Task: estimate the EAM (force field) result for the (10-10) surface of CoAg (R-3m) (3.9 Å film).
Answer: surface energy 1.37 J/m2

Task: estimate the r²SCAN result for a tantalum atom occupying a hafnium lattice site in rhombohedral HfTi$_4$N$_5$ (#166) (on 1 of 4 sublattice sites).
Answer: lattice constant a 3.036 Å, lattice constant c 37.12 Å, mean distance from the doped site to its 6 nearest neighbours 2.195 Å and change in volume per atom -0.539 %

Task: estimate the TPSS result for TiSn3S4Te3Se (Cm).
Answer: density of states within about 0.4 eV of the Fermi level 0.351 states/eV per atom

Task: estimate the Stillinger-Weber (force field) result for tetragonal Zn$_2$CdHgS$_4$ (#111).
Answer: volume 22.2 Å³/atom

Task: estimate the PET-MAD-S 1.6 (machine-learned potential) result for a tetragonal Rb$_2$ClBr(110) slab (#123) (thickness t = 11.6 Å).
Answer: surface energy 0.20 J/m2

Task: estimate the HSE06@PBE result for monoclinic Li$_3$Al$_2$GaO$_6$ (#12).
Answer: calculated band gap 7.04 eV

Q: What does WC give for B2 HfRu?
A: The density of states within about 0.4 eV of the Fermi level is 0.281 states/eV per atom.

Q: What does r²SCAN give for an ultrathin sheet of TaNb$_3$S$_8$ (remark: doubtful: the cell and its end members may not have kept one structure)?
A: The energy of mixing from TaS2 and NbS2 as such sheets is -8.220 meV/atom.